DFT results

Al3GaP2As2 (Pm)
functional: MACE-MPA-0 (machine-learned potential)
Al₂PAs–Ga₂PAs mixing energy (Pmc21 endmembers as reference): 2.494 meV/atom

hcp Ni (P63/mmc), (0001) surface, 22.1 Å film
functional: LDA
net spin moment: 0.60 Bohr magnetons per atom